formula & theory & remark & germanium interstitial or interstitialcy migration barrier in the [$\bar{1}$11] direction [eV] & germanium interstitial or interstitialcy migration barrier in the [1$\bar{4}$5] direction [eV] \\
\hline
diffusion of germanium along a Σ7 (321)[$\bar{1}$11] symmetrical tilt grain boundary in face-centered cubic gold & DFT (r2SCAN) & this method missed its lab check; may depend on the cell's width & 0.44 & 0.58 \\